Calculated properties

orthorhombic InN6Sc2Y3 in Cmmm, orthorhombic | r2SCAN | ΔH_f: -1.7 eV/atom
tetragonal As4GeHgMgSi in I-4, tetragonal | AM05 | ΔH_f: -0.1 eV/atom
trigonal MoP4Ta2Ti in P3m1, trigonal | r2SCAN | ΔH_f: -1.0 eV/atom
beta-cristobalite SiO2 in I-42d | PBEsol | ΔH_f: -2.9 eV/atom; vs measured: SiO2 (α): formation enthalpy -910.7 kJ/mol (single crystal, 298.15 K, calorimetry)